DFT results

Calculations on the (110) surface of Mn2CoNi (space group P4/mmm) (8.1 Å film) with DFT (PBEsol) yield an electron work function of 4.76 eV. With DFT (PBEsol), we obtain for a (100) slab of monoclinic IrCoGeSi (space group P21, monoclinic) (13.8 Å film) an electron work function of 4.65 eV. With DFT (PBE), we obtain for the (100) surface of Ni2CuSn (space group Ama2) (4.2 Å film) an electron work function of 4.59 eV. With DFT (PBEsol), we obtain for an ultrathin sheet of SnGeBi2Sb2Se8 (remark: doubtful) an electron work function of 5.49 eV. With DFT (PBE), we obtain for Cu replacing Mn in a sheet of MnGa2S4 (1 in 4) (remark: doubtful) an electron work function of 5.79 eV. With PBE+D3(BJ), we obtain for a (101) slab of tetragonal MgHg2 (space group I4/mmm, tetragonal) (10.5 Å film) an electron work function of 4.14 eV. With rev-vdW-DF2, we obtain for a (100) slab of tetragonal Zr2Au (space group I4/mmm, tetragonal) (6.6 Å film) an electron work function of 3.79 eV. Calculations on a (10-10) slab of trigonal Ti2NCl (space group P-3m1, trigonal) (10.5 Å film) with DFT (PBEsol) yield an electron work function of 3.79 eV.